Computed values

DFT-HSE06 predicts that O vacancy in the vicinity of the a-InGaZnO4/a-SiO2 interface (0.3 angstroms inside the SiO2 (amorphous) from interface 1) (remark: one site in one model; a metastable level; this method missed its lab check) has an E(+1/0) − EV, with EV of amorphous InGaZnO4 of 2.39 eV.
TASK predicts that oxygen interstitial near the heterointerface of an amorphous Al2O3 film on amorphous InGaZnO4 (in amorphous Al2O3, 5.0 Å away from interface 2, relaxed coordination 2 × Al + 1 × O in charge state 0 and 3 × Al in charge state -2) (remark: one site in one model; the same calculation in HSE06 missed its lab check) has an E(0/-2) − EV, with EV of amorphous InGaZnO4 of 1.01 eV.